First-principles data

According to DFT-r2SCAN, SnVRh2(001) surface in #139 (terminated by 2 Rh, with VSn beneath) has a work function of 4.5 eV.